Simulation summary

Formula & Case & Method & Remark & Result \\
\hline
amorphous HfO2 with 6.7 OH per nm² & reaction OH* + Hhfac → hfac* + H2O (Hhfac = hexafluoroacetylacetone (enol)), 1.19 nm² cell & optB88-vdW//r2SCAN+rVV10 & r2SCAN+rVV10 missed its lab check on barriers; one patch of a glass that a learned potential made & saddle-point energy relative to the isolated reactants -1.47 eV; largest barrier from any local minimum along the path 0.11 eV \\
OH-covered amorphous SiO2 (4.1 nm⁻²) & etch step (*O)2SiF(OH) + H2O(g) → (*O)SiF(OH)2 + *OH (H2O breaking the Si-O back bond), bonded neighbors of one Si in the initial state: F (1.59 Å), O (1.59 Å), O (1.61 Å), O (1.63 Å), lateral cell area 1.45 nm² & HSE06-D3(BJ)//r2SCAN+rVV10 & r2SCAN+rVV10 missed its lab check on barriers; one patch of a glass that a learned potential made; one site of one small amorphous model; the reference surface relaxed to a lower form; the surface is metastable, as it has a lower form & activation energy from the adsorbed state 1.48 eV; ΔETS (relative to the separated reactants) 0.76 eV; reverse reaction barrier 0.81 eV \\
amorphous InGaZnO4 of low density (5.53 g/cm³) & O atom (bonded to 1 In and 3 Zn; 3.35 Å from the defect) at an O vacancy holding two H (charge +2; as one H on metal and a hydroxyl; the missing O was bonded to 2 In and 1 Zn; nearest metals In at 2.1 Å, In at 2.1 Å, Zn at 2.6 Å, Zn at 3.6 Å and Zn at 3.6 Å) & r²SCAN & not checked against measurements; a learned potential made the glass; without the cell's charged background, about 0.2 eV higher per unit of positive charge; with the core hole its sign may differ & ΔEB(O 1s, initial state) with respect to the pristine-film O average 0.43 eV; ΔEB(O 1s, initial state) with respect to the same site in the defect-free cell 0.31 eV \\
unpassivated Ru(0001) surface & reaction WF6 → WF5* + F* (dissociative adsorption), in-plane supercell area 1.01 nm² & r2SCAN+rVV10 & the saddle covers only a later part of the step & Bader net atomic charge on the reacting Ru atom, transition state -0.15 e; Bader net atomic charge on the reacting W atom, transition state 2.65 e; Bader net atomic charge on the reacting F atom, transition state -0.68 e \\